{"formula": "amorphous phase of In-Ga-Zn-O with 3:1:1 cation stoichiometry", "case": "In atom (neighbours O at 2.12, 2.17, 2.19, 2.21 and 2.40 Å; H at 1.91 Å; nearest metal In at 3.12 Å; 1.91 Å from the defect) at an O vacancy holding two H (charge 0; as two H on metals; the missing O was bonded to 3 In and 1 Zn; nearest metals In at 2.1 Å, In at 2.1 Å, Zn at 2.3 Å, In at 2.5 Å and Zn at 2.9 Å)", "xc": "HSE06 on r2SCAN geometries", "remark": "such values missed their lab check, which had only other elements; a learned potential made the glass", "quadrupole coupling C_Q of ¹¹⁵In [MHz]": 129, "field-gradient asymmetry η": 0.70}
{"formula": "amorphous Ga-Zn-O with Ga:Zn = 2:1", "case": "O atom (neighbours Ga at 1.83 Å (which has 5 O), Zn at 1.84 Å (4 O), Zn at 1.97 Å (4 O)), quenched configuration 8, free of defects, after an energy-lowering rearrangement, broadening width 1 eV, measured ZnO peak used as the energy calibration standard", "xc": "LAK with a full core hole on r2SCAN geometries", "remark": "such values missed their lab check; a learned potential made the glass", "onset of the O K-edge absorption (where the cross-section reaches 0.25 Mb) [eV]": 531.94, "centroid of the O K-edge absorption (over 528 to 548 eV) [eV]": 538.84, "peak energy of the O K-edge absorption (1st of 3 peaks) [eV]": 535.9, "peak energy of the O K-edge absorption (2nd of 3 peaks) [eV]": 540.8, "peak energy of the O K-edge absorption (3rd of 3 peaks) [eV]": 544.7}
{"formula": "plasma-free ALD of Rh metal on Rh(100) with [RhCl(PF3)2]2 and CH3OH", "case": "doses: 10 Pa for 2 s then 100 Pa for 10 s, with 5 s purges", "xc": "a mean-field microkinetic model on rev-vdW-DF2 (worse than guessing on published processes)", "remark": "this model missed its lab check; unlimited, CVD-like growth from an endless supply of gas, with solid C favoured", "net Rh growth per cycle (400 °C) [atoms/nm²]": 2.7}
{"formula": "TiC (titanium monocarbide)", "sg": "Fm-3m", "case": "Cl diffusing interstitially, in its equilibrium configuration Cl kicks out a host C atom and occupies its site", "xc": "r2SCAN + harmonic transition-state theory", "remark": "not checked against measurements; the lowest interstitial has a host atom off its site, which may take a high barrier to reach; the small cell strains the saddle, raising its energy; a lower path may have been missed; most of the impurity would be trapped at vacancies, so a measured diffusivity would be lower", "log10 of the diffusivity in m²/s (100 °C)": -87.1, "log10 of the diffusivity in m²/s (400 °C)": -51.2, "log10 of the diffusivity in m²/s (800 °C)": -34.5, "activation energy of diffusion (Arrhenius slope at 400 °C) [eV]": 5.97, "log10 of the diffusion prefactor D0 in m²/s (400 °C)": -6.5}
{"formula": "O vacancy near the interface of SiO2 on Si3N4 (model 2)", "case": "interface 1, depth 0.6 Å into a-SiO2, 2 silicon neighbors", "xc": "HSE", "remark": "one site in one model; a metastable level; this method missed its lab check", "transition level above valence band of amorphous Si3N4 (+2/+1) [eV]": 0.83, "transition level below conduction band of amorphous Si3N4 (+2/+1) [eV]": 3.61, "transition level above valence band of amorphous SiO2 (+2/+1) [eV]": 3.57, "transition level below conduction band of amorphous SiO2 (+2/+1) [eV]": 3.90, "transition level above valence band of amorphous Si3N4 (+1/0) [eV]": 0.64, "transition level below conduction band of amorphous Si3N4 (+1/0) [eV]": 3.81}
{"formula": "amorphous InGaZnO4 with 6.9 OH per nm²", "case": "reaction O-H* + O-Ta(NtBu)(NEt2)2* → (O)2Ta(NtBu)(NEt2)* + HNEt2 (later ligand exchange; following O-H* + Ta(NtBu)(NEt2)3 → O-Ta(NtBu)(NEt2)2* + HNEt2; the grafted Ta is bonded to two O of the surface), 1.16 nm² cell", "xc": "rev-vdW-DF2//r2SCAN+rVV10", "remark": "not checked against measurements; one patch of a glass that a learned potential made", "reaction energy (to the separated products) [eV]": 1.14, "reaction energy (to the adsorbed products, before desorption) [eV]": 0.76, "desorption energy of the gaseous product [eV]": 0.38}
{"formula": "cyclo[CCCHCHCHCH] adsorbed on Si-terminated tetragonal WSi2(112) precovered with 14.5 Si per nm²", "case": "supercell area of 1.24 nm²", "xc": "optB88-vdW//rev-vdW-DF2", "remark": "the same calculation in rev-vdW-DF2 missed its lab check on clean surfaces; the surface itself rearranges; an adsorbed state may be short-lived; the search may have missed a lower arrangement of the layer", "formation energy (against CH4(g) and H2(g)) [eV]": 5.10, "change in adsorption energy from the clean surface (positive if weaker) [eV]": -1.16}
{"formula": "Ni3Si (trinickel silicide)", "sg": "Pm-3m", "case": "interstitial Os", "xc": "PBEsol on r2SCAN geometries", "remark": "not checked against measurements; it pushes an atom of Ni off its site", "solution energy (against bulk Os) [eV]": 4.91}
{"formula": "S at the Ru(0001)/TiN(111) coincidence interface with N-terminated TiN", "case": "1.01 nm² of interface per solute atom, surface cell ratio 16:13, relative rotation 13.9°, residual TiN strain 0.3% / 0.3%", "xc": "r²SCAN", "remark": "this method missed its lab check; an idealized interface, with no sites tried inside the TiN", "Rice-Wang change in the work of separation per solute atom (negative if embrittling) (solute on the Ru fracture surface) [eV]": -2.86, "change in the work of separation per area (solute on the Ru fracture surface) [J/m²]": -0.45}
{"formula": "TiSi2 (titanium disilicide)", "sg": "Cmcm", "case": "Au on the Ti site, Δμ_i ≤ 0 and vacancy E_f ≥ 0 as the only bounds on the rich limits, no limits from other compounds", "xc": "optB86b-vdW on r2SCAN geometries", "remark": "not checked against measurements", "solution energy (Ti-rich, Au from bulk Au) [eV]": 4.31, "solution energy (Si-rich, Au from bulk Au) [eV]": 2.61}
{"formula": "β-Si3N4(0001) with a mixed termination of 6.0 NH2 nm⁻² and 6.0 NH nm⁻²", "case": "etch step (*N)2(*NH)Si(SH) + HF(g) → (*N)2(*NH)SiF + H2S(g) (HF replacing SH), cell area 1.50 nm²", "xc": "transition-state theory on HSE06-D3(BJ)//r2SCAN+rVV10 with a CCSD(T) cluster correction", "remark": "r2SCAN+rVV10 missed its lab check on barriers", "log10 of the rate constant of crossing the barrier in s⁻¹ (from the adsorbed state, 25 °C)": -26.4, "log10 of the rate constant of crossing the barrier in s⁻¹ (from the adsorbed state, 250 °C)": -9.7, "log10 of the rate constant of crossing the barrier in s⁻¹ (from the adsorbed state, 600 °C)": -0.7}
{"formula": "hydroxylated anatase TiO2(001), with 4.7 terminal OH per nm²", "case": "C atom (bonded to 3 H and C) of intact adsorbed MeCHO, coverage 0.78 per nm²", "xc": "r2SCAN on r2SCAN+rVV10 geometries", "remark": "the real surface's full reconstruction is left out; at best metastable, as a reacted form is lower", "Bader charge of C (ground state) [e]": 0.04, "Bader charge of C (with the core hole, counting its charge) [e]": -1.17, "adsorbate's gain of Bader electrons with the core hole (which overstates the charge transfer)": 0.12}
{"formula": "beta-gallia", "sg": "C2/m", "case": "defect pair of Ca on the Ga site and Zn on the Ga site, charge -1, spin 1/2, on the Ga site with 4 O at a mean 1.84 Å and the Ga site with 6 O at a mean 2.00 Å, about C1 symmetry, nucleus: Ca with 6 O at 2.18 to 2.32 Å, part of the defect, 2.24 Å from the atom with the most spin", "xc": "DD-PBE0 on HSE06 geometries", "remark": "the isotropic part lacks core polarization", "isotropic ⁴³Ca hyperfine coupling a [MHz]": 3.01, "axial ⁴³Ca hyperfine coupling b (A∥ = a + 2b) [MHz]": -0.18}
{"formula": "SiHI2 adsorbate on Si-terminated Mo3Si(110) bearing 5.9 O atoms nm⁻²", "case": "supercell area of 1.35 nm²", "xc": "rev-vdW-DF2", "remark": "this method missed its lab check on clean surfaces; the layer rearranges into a higher form than its reference, and a lower one may exist; an adsorbed state may be short-lived", "change in adsorption energy from the clean surface (positive if weaker) [eV]": 0.31}
{"formula": "pre-reaction complex of the gas-phase protonolysis VOCl3 + (CH3)3CNH2 → VO((CH3)3CNH)Cl2 + HCl", "case": "multiplicity: singlet", "xc": "PW6B95-D3(BJ)//ωB97X-D3(BJ)", "remark": "not checked against measurements", "enthalpy at 298 K relative to the separated reactants [kJ/mol]": -69.8}
{"formula": "quartz (silicon dioxide)", "sg": "P3221", "case": "defect pair of Al on the Si site and interstitial Na, charge -1, spin 1/2, about C1 symmetry, nucleus: Na with 6 O at 2.19 to 2.43 Å, part of the defect, 2.7 Å from the atom with the most spin", "xc": "PBEsol on HSE06 geometries", "remark": "this charge is never the stable one; the isotropic part lacks core polarization", "isotropic ²³Na hyperfine coupling a [MHz]": 14.7, "axial ²³Na hyperfine coupling b (A∥ = a + 2b) [MHz]": 0.42}
{"formula": "interstitial H in amorphous In-W oxide (In:W = 14:1)", "case": "mean over samples", "xc": "DD-PBE0 + transition-state theory with r2SCAN prefactors", "remark": "a learned potential made the glass; the activation energy is too high, to judge by measurements on In-Ga-Zn oxides", "log10 of the defect's diffusivity in cm²/s (at 100 °C, Fermi level at the conduction band minimum, with trapping at charge -1)": -18.3, "log10 of the defect's diffusivity in cm²/s (at 200 °C, Fermi level at the conduction band minimum, with trapping at charge -1)": -14.8, "log10 of the defect's diffusivity in cm²/s (at 300 °C, Fermi level at the conduction band minimum, with trapping at charge -1)": -12.5, "log10 of the defect's diffusivity in cm²/s (at 400 °C, Fermi level at the conduction band minimum, with trapping at charge -1)": -10.9}
{"formula": "amorphous Ga-Zn-O with Ga:Zn = 1:1", "case": "O atom (neighbours Ga at 1.86 Å (which has 4 O), Ga at 1.90 Å (4 O), Zn at 1.93 Å (4 O)), non-defective cell, melt-quench realization 7, spectrum broadened by 1 eV, photon energies calibrated using the experimental ZnO peak", "xc": "r2SCAN with half a core hole", "remark": "such values missed their lab check; a learned potential made the glass", "onset of the O K-edge absorption (where the cross-section reaches 0.25 Mb) [eV]": 532.98, "centroid of the O K-edge absorption (over 528 to 548 eV) [eV]": 539.00, "peak energy of the O K-edge absorption (1st of 2 peaks) [eV]": 535.6, "peak energy of the O K-edge absorption (2nd of 2 peaks) [eV]": 538.3}
{"formula": "(111)-oriented bixbyite In2O3 with a bare surface", "case": "B atom (in BCl2; bonded to 2 Cl, and to O of the surface) of reacted BCl3 (split into BCl2 (on O) and Cl (on In)), θ = 0.56 nm⁻²", "xc": "PBEsol ΔSCF on r2SCAN+rVV10 geometries", "remark": "its lab check passed, but had no case like this; other products may be lower", "core-level B 1s binding energy (from the vacuum level of the adsorbate-free surface, calibrated to one measured line) [eV]": 197.84}
{"formula": "polar o-phase (Pca21) ZrO2 (101) film with 8 layers of metal ions and vacuum on both sides", "case": "polar direction c, 37 Å² surface cell with 1 H⁺ attached to the negative face and 1 Cl⁻ to the positive face", "xc": "HSE06 on r2SCAN+rVV10 geometries", "remark": "not checked against measurements; the bare film is only metastable; sensitive to the arrangement of H", "change in ionisation energy from the bare film (from the bulk band edge, mean of both faces) [eV]": -0.09}
{"formula": "vapor-phase protolysis Rh(hfac)(CO)2 + HI -> RhI(CO)2 + Hhfac", "case": "Hhfac: hexafluoroacetylacetone (enol), hfac: hexafluoroacetylacetonate", "xc": "r2SCAN-D4//ωB97X-D3(BJ)", "remark": "the same calculation in ωB97M-V missed its lab check on transition metals' reaction enthalpies", "reaction enthalpy at 298 K [kJ/mol]": 58.8}
{"formula": "MgCp2 adsorbed on bare InP(110)", "case": "0.68 intact molecules per nm²", "xc": "r2SCAN+rVV10", "remark": "partly dissociated, with a bond stretched by over 18%", "shortest bond from adsorbate Mg to surface P [Å]": 2.50, "shortest bond from adsorbate C to surface In [Å]": 2.42, "largest change in Mg-C bond length on adsorption [Å]": 1.457, "largest change in C-C bond length on adsorption [Å]": -0.029}
{"formula": "H-terminated Si(110) (one H per surface Si atom)", "case": "ordered monolayer of the alkyne C14H26 (Si-H* + R-C≡CH → Si-CH=CHR*, R = dodecyl), 4.79 molecules/nm², 2 per cell", "xc": "optB88-vdW on rev-vdW-DF2 geometries", "remark": "this kind of calculation missed its lab check; such changes were mostly too negative", "change in work function on coating (the step in the vacuum level, with no band bending) [eV]": -1.04}
{"formula": "Si vacancy with added 3 H near the interface of HfO2/SiO2 on Si0.75Ge0.25(001) strained to Si", "case": "depth 3.1 Å in Si0.75Ge0.25 from interface 1, upper Si0.75Ge0.25(001)/SiO2 interface", "xc": "r²SCAN", "remark": "one site in one model; a nearby site is lower; a lower state of another sort isn't counted; not checked against measurements", "binding energy (positive if bound) relative to 3 free H atoms (charge -1 before and after) [eV]": 9.09}
{"formula": "gaseous FeMe2", "case": "name: dimethyliron", "xc": "binary-encounter-Bethe (BEB) theory on G0W0 levels//ωB97X-D3(BJ)", "remark": "not checked against measurements", "total electron-impact ionization cross section at 70 eV [Å²]": 10.5, "total electron-impact ionization cross section at 100 eV [Å²]": 10.3, "total electron-impact ionization cross section at 200 eV [Å²]": 8.53, "total electron-impact ionization cross section at 500 eV [Å²]": 5.26, "total electron-impact ionization cross section at 1000 eV [Å²]": 3.27}
{"formula": "reaction CoCp2* → Co(cyclo[CCHCHCHCH])(Cp)* + H* on Co/Si-terminated CoSi(100) precovered with 14.1 Si per nm²", "case": "supercell area of 1.56 nm²", "xc": "RPBE//rev-vdW-DF2", "activation barrier from the adsorbed reactant [eV]": 0.98, "energy of the transition state relative to the gas-phase reactant [eV]": 0.59, "energy of the transition state less that on the clean surface, both relative to the gas [eV]": 0.48}
{"formula": "gas-phase formation of RuOF2I2 and HF from RuOF3I and HI by protonolysis", "xc": "transition-state theory with Eckart tunneling on ωB97M-V//ωB97X-D3(BJ)", "remark": "this method missed its lab check on rates", "log10 of the reaction probability per collision (100 °C, high-pressure limit)": -10.3, "log10 of the reaction probability per collision (200 °C, high-pressure limit)": -9.1, "log10 of the reaction probability per collision (300 °C, high-pressure limit)": -8.2, "log10 of the reaction probability per collision (400 °C, high-pressure limit)": -7.6}
{"formula": "W diffusion along the Σ7 (21-30)[0001] symmetric tilt grain boundary in hcp Ru", "xc": "RPBE", "remark": "the same calculation in r2SCAN missed its lab check", "migration barrier of the pair of substitutional W and a vacancy on Ru sites (along [0001]) [eV]": 1.36, "migration barrier of the pair of substitutional W and a vacancy on Ru sites (along [4-510]) [eV]": 2.30, "migration barrier of the W interstitial or interstitialcy (along [0001]) [eV]": 1.27}
{"formula": "AlN, layered hexagonal, buckling suppressed by constraint, cation-site dopants Mg (8.33%) and Zr (8.33%)", "case": "on a wurtzite-phase (0001) template at 0% epitaxial strain, single quasirandom Al40Mg4Zr4N48 supercell", "xc": "GGA-PBEsol", "remark": "not checked against measurements", "lattice constant a [Å]": 3.183, "lattice constant c [Å]": 4.479}
{"formula": "amorphous phase of In-Ga-Zn-O with 2:1:3 cation stoichiometry", "case": "Ga atom (bonded to 4 O; 3.24 Å from the defect) at interstitial H (charge +1; as a hydroxyl; nearest metals Ga at 2.4 Å, Zn at 2.6 Å, Zn at 2.7 Å, In at 2.7 Å and Ga at 3.0 Å)", "xc": "LAK on r2SCAN geometries", "remark": "such values missed their lab check; a learned potential made the glass", "quadrupole coupling C_Q of ⁷¹Ga [MHz]": -13.5}
{"formula": "amorphous In-Ga oxide (In:Ga = 2:1)", "case": "O atom (bonded to 2 In and 2 Ga at 1.89 to 2.42 Å), defect-free, quenched sample 8", "xc": "LAK on r2SCAN geometries", "remark": "such values missed their lab check; a learned potential made the glass", "quadrupole coupling C_Q of ¹⁷O [MHz]": 2.33}
{"formula": "Al_4 cluster on the bare CoSi2(111) surface, Si-Co-Si trilayer termination", "case": "minimum-energy surface-parallel geometry", "xc": "r2SCAN+rVV10", "remark": "the flat form isn't level", "shortest Al-Al distance within the cluster [Å]": 2.57, "shortest distance to a surface Si atom [Å]": 2.45, "net Bader charge on the cluster [e]": 4.02, "net Hirshfeld spin moment on the cluster [μB]": 0.0, "adhesion energy against the free cluster frozen in this shape (positive if bound) [eV]": 11.80}